Computed values

Nb-Rh-Pt compound NbRhPt (Cmcm) by r²SCAN -> unscreened Drude plasma energy 4.32 eV, smallest principal value of unscreened ħω_p 3.41 eV, energy of the lowest-lying plasmon 12.81 eV, fraction of incident sunlight absorbed by an opaque specimen 39 %, VLT (10 nm film) 16 %, hyperbolic window width 0.00 eV
Ba-Ag-Au compound BaAg$_2$Au$_3$ (Cmcm) by r²SCAN -> unscreened Drude plasma energy 3.75 eV, smallest principal value of unscreened ħω_p 3.25 eV, −ε$_1$/ε$_2$ at 633 nm 0.38, fraction of incident sunlight absorbed by an opaque specimen 41 %, VLT (10 nm film) 31 %, hyperbolic window width 0.00 eV
VSiTe (P4/nmm) by r²SCAN+rVV10 -> unscreened Drude plasma energy 2.31 eV, energy of the lowest-lying plasmon 18.79 eV, fraction of incident sunlight absorbed by an opaque specimen 55 %, VLT (10 nm film) 28 %, absorptive part ε$_2$ of the interband dielectric function averaged from 800 to 2500 nm 13
Ba-Cu-Al compound BaCu$_2$Al$_3$ (P6/mmm) by r²SCAN -> unscreened Drude plasma energy 4.91 eV, smallest principal value of unscreened ħω_p 4.70 eV, energy of the lowest-lying plasmon 11.90 eV, −ε$_1$/ε$_2$ at 633 nm 0.36, fraction of incident sunlight absorbed by an opaque specimen 36 %, VLT (10 nm film) 22 %
Sr-Ca-Mg-Rh compound SrCa$_2$MgRh (P4/mmm) by r²SCAN -> unscreened Drude plasma energy 3.68 eV, smallest principal value of unscreened ħω_p 3.22 eV, energy of the lowest-lying plasmon 4.96 eV, above-plasmon transparency window width 0.00 eV, −ε$_1$/ε$_2$ at 633 nm 0.37, fraction of incident sunlight absorbed by an opaque specimen 42 %
Rh-Ir-Zn compound RhIrZn$_2$ (Fm-3m) by r²SCAN -> unscreened Drude plasma energy 7.63 eV, energy of the lowest-lying plasmon 14.88 eV, −ε$_1$/ε$_2$ at 633 nm 0.19, fraction of incident sunlight absorbed by an opaque specimen 33 %, VLT (10 nm film) 36 %, absorptive part ε$_2$ of the interband dielectric function averaged from 800 to 2500 nm 12
TcO$_2$F (Imma) by r²SCAN -> unscreened Drude plasma energy 4.90 eV, smallest principal value of unscreened ħω_p 3.34 eV, energy of the lowest-lying plasmon 2.65 eV, above-plasmon transparency window width 0.19 eV, −ε$_1$/ε$_2$ at 633 nm 1.2, fraction of incident sunlight absorbed by an opaque specimen 39 %
Nb-W-Mo compound NbWMo$_2$ (P4/mmm) by r²SCAN -> unscreened Drude plasma energy 7.66 eV, energy of the lowest-lying plasmon 11.27 eV, −ε$_1$/ε$_2$ at 633 nm 0.12, fraction of incident sunlight absorbed by an opaque specimen 35 %, VLT (10 nm film) 19 %, hyperbolic window width 0.00 eV
vanadium gold carbide (V$_3$AuC$_2$) (P6$_3$/mmc) by r²SCAN -> unscreened Drude plasma energy 3.70 eV, smallest principal value of unscreened ħω_p 3.55 eV, energy of the lowest-lying plasmon 12.22 eV, −ε$_1$/ε$_2$ at 633 nm 0.28, fraction of incident sunlight absorbed by an opaque specimen 39 %, VLT (10 nm film) 25 %
Rh6ZnP4 (P-6m2) by r²SCAN -> unscreened Drude plasma energy 2.97 eV, smallest principal value of unscreened ħω_p 2.63 eV, energy of the lowest-lying plasmon 21.09 eV, fraction of incident sunlight absorbed by an opaque specimen 49 %, VLT (10 nm film) 25 %, hyperbolic window width 0.00 eV
La-Rh-Al compound LaRhAl$_2$ (Cmcm) by r²SCAN -> unscreened Drude plasma energy 3.77 eV, smallest principal value of unscreened ħω_p 3.55 eV, energy of the lowest-lying plasmon 13.84 eV, −ε$_1$/ε$_2$ at 633 nm 0.14, fraction of incident sunlight absorbed by an opaque specimen 43 %, VLT (10 nm film) 29 %
Ba-Ag-In compound BaAg$_4$In$_6$ (P-6m2) by r²SCAN -> unscreened Drude plasma energy 4.50 eV, smallest principal value of unscreened ħω_p 4.15 eV, energy of the lowest-lying plasmon 10.17 eV, −ε$_1$/ε$_2$ at 633 nm 0.74, fraction of incident sunlight absorbed by an opaque specimen 25 %, VLT (10 nm film) 19 %
Rh4Ir2Pd (R-3m) by r²SCAN -> unscreened Drude plasma energy 7.73 eV, smallest principal value of unscreened ħω_p 6.29 eV, energy of the lowest-lying plasmon 8.71 eV, −ε$_1$/ε$_2$ at 633 nm 1.1, fraction of incident sunlight absorbed by an opaque specimen 17 %, VLT (10 nm film) 11 %
CsCl-type LuCd (Pm-3m) by r²SCAN -> unscreened Drude plasma energy 5.10 eV, energy of the lowest-lying plasmon 12.85 eV, −ε$_1$/ε$_2$ at 633 nm 0.12, fraction of incident sunlight absorbed by an opaque specimen 44 %, VLT (10 nm film) 29 %, absorptive part ε$_2$ of the interband dielectric function averaged from 800 to 2500 nm 13
Zr-Ir-Zn compound Zr$_3$Ir$_2$Zn (Pmma) by r²SCAN -> unscreened Drude plasma energy 2.99 eV, smallest principal value of unscreened ħω_p 2.52 eV, energy of the lowest-lying plasmon 13.95 eV, fraction of incident sunlight absorbed by an opaque specimen 44 %, VLT (10 nm film) 19 %, hyperbolic window width 0.00 eV
TiMnCo$_2$Ir$_2$In$_2$ (P-4m2) by r²SCAN -> unscreened Drude plasma energy 2.84 eV, smallest principal value of unscreened ħω_p 2.10 eV, energy of the lowest-lying plasmon 14.16 eV, fraction of incident sunlight absorbed by an opaque specimen 47 %, VLT (10 nm film) 16 %, hyperbolic window width 0.00 eV